Within HSE, intermetallic YIr2Ga2 [I4/mmm] (remark: without LO-TO splitting) is found to have a top optical phonon of 268 cm-1.
Within GGA-PBEsol, SrMgCu2As2 [P-3m1] (remark: without LO-TO splitting) is found to have a top optical phonon of 258 cm-1.
Within GGA-PBEsol, niobium selenide (NbSe4) [P4/mcc] (remark: without LO-TO splitting) is found to have a top optical phonon of 272 cm-1.
Within r²SCAN, vanadium nickel silicide (V2NiSi2) [Immm] (using the Nb2NiSi2 cell parameters) (remark: without LO-TO splitting) is found to have a top optical phonon of 467 cm-1.
HfGe2 (hafnium digermanide) [P6222] (using the TaGe2 cell parameters) was studied in SevenNet-0 (machine-learned potential) (remark: without LO-TO splitting), where its top optical phonon equals 212 cm-1.
Within r²SCAN, hafnium niobium vanadium carbide (Hf4NbVC6) [C2/m] (remark: without LO-TO splitting) is found to have a top optical phonon of 722 cm-1.
Within r²SCAN, KHBr2 [R-3m] ([1-100] axis strained uniaxially by -2.4%) (remark: doubtful: the cell may not be fully relaxed; without LO-TO splitting) is found to have a top optical phonon of 833 cm-1.
Within HSE, vanadium molybdenum nitride (V3MoN4) [P-6m2] (remark: without LO-TO splitting) is found to have a top optical phonon of 706 cm-1.